crystal & symmetry & method & result \\
\hline
Cd(VO)2(PO4)2 & #43 & r²SCAN+U & electron mass (along a) 1.3 m_e; electron mass (along c) 3.3 m_e \\
Pb3CuGe5O14 & C2/c & r²SCAN & electron mass (at 5° from c) 15 m_e; electron mass (at 5° from the normal to the bc plane) 20 m_e; electron mass (along b) 31 m_e \\
Rb3In(OH)6 & #167 & r²SCAN & electron mass (in the ab plane) 0.49 m_e; electron mass (along c) 0.44 m_e \\
CsBaPdO3 & #12 & r²SCAN & electron mass (along b) 2.4 m_e; electron mass (along c) 3.7 m_e \\